At the PBEsol on r2SCAN+rVV10 geometries level, an unsupported orthorhombic GeO2(001) film (α-PbO2 type, Pbcn, 6 cation layers) (indexed on a 4.3 × 5.3 × 4.8 Å cell, 2×1 cell, with 2 H2O taken up on each face per 46 Å² cell) (remark: not checked against measurements) shows an E_rel (refs. bulk P42/mnm rutile and free H2O, 0 K) of 172.4 meV per cation and a relative energy of the corresponding bulk phase (bulk rutile, P42/mnm, taken as zero) of 98.0 meV per cation.